Calculated properties

Within DD-RSH-CAM, a N-on-O substitution (NO) in rhombohedral barium titanate is found to have a distance from the N atom to its nearest neighbour, O (charge +5) of 1.21 Å, a displacement of the N atom from the lattice site (charge +5) of 1.04 Å, a distance from the N atom to its nearest neighbour, O (charge +4) of 1.29 Å, a displacement of the N atom from the lattice site (charge +4) of 1.65 Å, a distance from the N atom to its nearest neighbour, O (charge +3) of 1.40 Å and a displacement of the N atom from the lattice site (charge +3) of 1.50 Å.